tetragonal P42/nmc Hf0.25Zr0.75O2 with Mg substituting 6.25% of the cation sites and charge-compensating vacancies on 3.12% of the O sites (σ = 0, single SQS configuration, Zr23Hf7Mg2O62) was studied in r2SCAN+rVV10, where its average transverse effective charge Z*_T of Mg equals 2.26 e, its average transverse effective charge Z*_T of Zr equals 5.33 e, its average transverse effective charge Z*_T of Hf equals 5.23 e and its average transverse effective charge Z*_T of O equals -2.64 e.